1. (1 1 1)-oriented BaCoF6Mg surface (C2/c, monoclinic), top layer F, then Ba, from the bulk band edges: r2SCAN+U electron affinity 1.73 eV
2. (1 1 0)-oriented β-B4O7Zn surface, top layer BO, then 3 O, from the bulk band edges: HSE electron affinity 0.58 eV
3. (1 1 1)-oriented CLiNS surface (Pnma, orthorhombic), top layer S, then Li (out of LiS) and C, from the bulk band edges: r²SCAN electron affinity 2.18 eV
4. Sr3Y(BO3)3 (R-3), (31-42) surface, ending in O over O, O and BO, from the bulk band edges: r²SCAN electron affinity 0.38 eV